When the gas-phase dissociative electron attachment e⁻ + GaH3(PMe3) → GaH3⁻ + PMe3 is calculated with ωB97M-V//ωB97X-D3(BJ) (remark: not checked against measurements), the thermochemical threshold at 0 K is 0.71 eV.
When an O atom (bonded to 2 In and 1 Ga; 2.99 Å from the defect) at interstitial H (charge -1; as H on metal; nearest metals In at 1.9 Å, In at 1.9 Å, Zn at 2.9 Å, Ga at 3.1 Å and Zn at 3.7 Å) in amorphous InGaZnO4 quenched at 270 K/ps is calculated with HSE06 on r2SCAN geometries (remark: such values missed their lab check; a learned potential made the glass; usually not the lowest form at this charge), the ¹⁷O C_Q is 5.79 MHz.
When the Cl-transfer step from adsorbed SiCl3 to the Mo(110) surface, SiCl3* → SiCl2* + Cl* is calculated with r2SCAN+rVV10//rev-vdW-DF2 (remark: not checked against measurements), the Δ_rE for separately adsorbed species is -1.00 eV.
We ran r2SCAN+rVV10 on t-phase Hf0.5Zr0.5O2 (space group P42/nmc) with 6.25 cation% Sn (0 GPa, Hf15Zr15Sn2O64 quasirandom supercell, single configuration) and found that its average transverse effective charge Z*_T of Sn is 4.40 e, its average transverse effective charge Z*_T of Hf is 5.29 e, its average transverse effective charge Z*_T of Zr is 5.39 e and its average transverse effective charge Z*_T of O is -2.64 e.
We ran r2SCAN on the Y-Ni-Sn compound YNiSn (Pnma, #62) (r²SCAN meta-GGA geometry, axes labelled c, a, b from longest to shortest) and found that its ρ₀λ product along a (constant mean free path approximation) is 21.9 ×10⁻¹⁶ Ω m², its ρ₀λ product along b (constant mean free path approximation) is 11.9 ×10⁻¹⁶ Ω m², its product of bulk resistivity and electron mean free path for current along c, with constant mean free path is 24.6 ×10⁻¹⁶ Ω m² and its resistivity scaling figure of merit ρλ (constant-λ approximation, from orientation-averaged σ) is 17.6 ×10⁻¹⁶ Ω m².
When scandium platinum silicide (Sc5Pt9Si7) (P-6, #174) is calculated with r2SCAN, the cell parameter a is 9.961 Å and the c is 3.897 Å.
We ran HSE06 ΔSCF on r2SCAN+rVV10 geometries on a surface N atom (bonded to 3 Si; level with the surface's top heavy atom; one of 3 alike) of β-Si3N4(0001) with 6.0 Si-H and 6.0 NH per nm² (remark: its lab check passed, but had no case like this) and found that its N 1s core ionization energy (vacuum-level reference, calibrated using one measured peak) is 401.46 eV and its XPS chemical shift of N 1s from the substrate component is -0.03 eV.
When gaseous ScF⁻ (doublet, anion of: scandium monofluoride) is calculated with ωB97X-D3(BJ), the zero-point energy correction is 0.035 eV and the harm. freq. is 564 1/cm.
We ran r2SCAN ΔSCF on r2SCAN+rVV10 geometries on a surface O atom (bonded to 2 H and Zn; donating 2 H bonds to O; 0.5 Å above the adsorbate-free surface's top heavy atom) beside reacted acetic acid (split into C2H3O2 (on Zn) and H (on O)) on hydroxylated wurtzite ZnO(0001), with 5.6 bridging OH per nm² (coverage 0.92 per nm²) (remark: the slab has an unscreened polarization field; the slab's own field lowers the top's lines by roughly 0.2 eV against the substrate's; other products may be lower) and found that its BE(O 1s) relative to E_vac of the surface prior to adsorption (single-line experimental calibration) is 536.31 eV, its XPS chemical shift of O 1s from the substrate component is 3.04 eV and its initial-state component of the O 1s binding energy shift with respect to the substrate line is 1.20 eV.
When Cl substituting for Al in Al-Zr compound Al3Zr (I4/mmm, #139) (4d Wyckoff site of Al, ZrAl3 structure type, Pearson symbol tI16) is calculated with PBEsol + defect scattering theory (remark: not checked against measurements), the average residual resistivity per at.% over crystal directions, dilute limit is 38.0 μΩ cm per at.%.
We ran ωB97M-V/C-PCM//B3LYP-D4 on the breaking of the silicon-silicon bond in SiH2(OH)-SiH2OH (a molecular model of silicon) by the F⁻ ion in water (associative pathway, 3 additional explicit waters, etchant concentration 1 mol/L) (remark: this method missed its lab check; the change with temperature is unreliable) and found that its log₁₀(k_TST/s⁻¹) per bond (80 °C, [etchant] = 1 M) is 3.5.
We ran r2SCAN with HSE06 band edges on Ru substituting for Al in scandium aluminum nitride (ScAl7N8) (Cm, #8) (ordered-alloy cell, site 2a, N coordination number 4, mean interatomic distance to these N atoms 1.91 Å) (remark: such peaks were too low in GaN) and found that its peak photon energy emitted if hole capture by the 0 charge state is radiative is 2.00 eV.